{"formula": "RbAlP", "sg": "C2/m", "case": "on the lattice of RbInP", "xc": "MN12-SX", "theoretical band gap [eV]": 1.4}
{"formula": "PbGe3", "sg": "P-4m2", "xc": "DFT (PBEsol)", "theoretical band gap [eV]": 0.0}
{"formula": "SnNaTe2", "sg": "I4/mcm", "xc": "r2SCAN meta-GGA", "theoretical band gap [eV]": 0.0}
{"formula": "LiC2Se2", "sg": "C2/m", "xc": "DFT (PBEsol)", "remark": "doubtful: the gap is so narrow that the bands may be crossed or inverted", "theoretical band gap [eV]": 0.1}